Simulation summary

Within PBEsol, the band of the bend of OH bonded to Ge (the higher in wavenumber of 2 such; one mode per cell) at the reacting site after the step Ge-O-H* + Hf(NMe2)4 → Ge-O-Hf(NMe2)3* + HNMe2 (earlier: GeCl4 binds at O-H and loses Cl as HCl, then H2O replaces the grafted group's Cl with OH, releasing HCl (three times)) on α-cristobalite SiO2(101) with a single-silanol density of 4.9 nm⁻² (1.6 nm² cell) (remark: such values missed their lab check in r2SCAN+rVV10; the product may have lower forms) is found to have a vibrational frequency in the harmonic approximation of 1342 1/cm.